When Zr3N4 (P21/m) is calculated with PBE, the E_form is -1.44 eV/atom.
When monoclinic PbB26O40 (C2) is calculated with HSE06, the E_form is -2.42 eV/atom.
When triclinic Ir3In5Be4S16 (P-1) is calculated with r2SCANh, the E_form is -0.85 eV/atom.
When trigonal K2SiH6 is calculated with PBE, the E_form is -0.16 eV/atom.
When monoclinic TaCuRb2S4 (C2) is calculated with r2SCAN+rVV10, the E_form is -1.27 eV/atom.
When trigonal Co2Li7O7 (P-31m) is calculated with r²SCAN, the E_form is -1.79 eV/atom.
We ran r2SCAN+rVV10 on tetragonal Pd4NaP2 (P4/nmm) and found that its E_form is -0.48 eV/atom.
When rhombohedral CoY (R-3m) is calculated with r²SCAN, the E_form is -0.12 eV/atom.
We ran r2SCAN+U on orthorhombic Fe2PbO4 (Ama2) and found that its E_form is -1.55 eV/atom.
We ran r²SCAN on trigonal V16Ta5Zr3 (P3m1) and found that its E_form is -0.05 eV/atom.
When monoclinic TaMgO2N (Cc) is calculated with HSE06, the E_form is -2.26 eV/atom.
We ran r²SCAN on orthorhombic NiAgSr3O5 (Imm2) and found that its E_form is -2.06 eV/atom.
When orthorhombic Au2Sr2BaAs2 (Immm) is calculated with PBE, the E_form is -0.94 eV/atom.
When tetragonal Ga9Ni11 (P4/m) (spin-unpolarized) is calculated with r²SCAN, the E_form is -0.34 eV/atom.
When triclinic TcNiO3 (P-1) is calculated with r2SCAN+U, the E_form is -1.53 eV/atom.
We ran r²SCAN on monoclinic Sn2KRb (Cc) and found that its E_form is -0.37 eV/atom.